DFT results

## Co(PF3) adsorbed on CoSi2(110) exposing both Co and Si atoms
rev-vdW-DF2 results
shortest Co-Si distance (adsorbate Co, surface Si): 2.43 angstrom
shortest Co-Co bond length at the adsorbate/surface interface: 2.67 angstrom
Co–P bond length in the adsorbate: 2.06 angstrom
F–P bond length in the adsorbate: 1.58 angstrom